Calculated properties

Task: estimate the r2SCAN result for AuMn2Zr3 in P4/mmm, tetragonal.
Answer: density of states at the Fermi level with spin-orbit coupling 0.70 per eV per atom

Task: estimate the r2SCAN result for AcAgMg2 in Cmcm, orthorhombic.
Answer: density of states at the Fermi level with spin-orbit coupling 0.55 per eV per atom

Q: What does r2SCAN give for In2Pt8Sb in P4/mmm, tetragonal?
A: The density of states at the Fermi level with spin-orbit coupling is 0.41 per eV per atom.

Task: estimate the r²SCAN+rVV10 result for Pd2Sb4Sr3 in C2/m, monoclinic.
Answer: density of states at the Fermi level with spin-orbit coupling 0.34 per eV per atom

Q: What does r2SCAN give for C3LaScW2 in Cm, monoclinic?
A: The density of states at the Fermi level with spin-orbit coupling is 0.22 per eV per atom and the binding energy per atom relative to free atoms (SOC included) is 6.83 eV atom⁻¹.

Task: estimate the r2SCAN result for MgPt2Zr in Fm-3m, cubic.
Answer: density of states at the Fermi level with spin-orbit coupling 0.49 per eV per atom and binding energy per atom relative to free atoms (SOC included) 5.40 eV atom⁻¹

Q: What does r2SCAN give for Au3CaMg2 in P4/mmm, tetragonal?
A: The density of states at the Fermi level with spin-orbit coupling is 0.36 per eV per atom.

Q: What does r2SCAN give for Ge3Pu in Pm-3m, cubic?
A: The density of states at the Fermi level with spin-orbit coupling is 0.84 per eV per atom.